Computed values

| Compound | Symmetry | Case | Functional | Remark | Result |
|---|---|---|---|---|---|
| Nd2O2S | P-3m1 | (10-11) surface, 6.0 Å film | r²SCAN | doubtful: the cell isn't fully relaxed | net magnetic moment 0.00 μB/atom |
| RuCoCu | P-3m1 | (10-10) surface, 4.5 Å thick layer | PBEsol | - | mean distance to the nearest neighbour 2.390 Å; distance between the film's outermost nuclei 3.385 Å; shortest distance between two atoms 2.298 Å |
| YCoGe2 | Cmcm | (1 0 0) surface, 4.1 Å thick layer | SG4 | - | work function 3.48 eV |
| La3Au4Sn2 | C2/m | (0 1 0) surface, 4.7 Å thick layer | HSE03 | doubtful | density of states within about 0.2 eV of the Fermi level 0.426 states/eV per atom |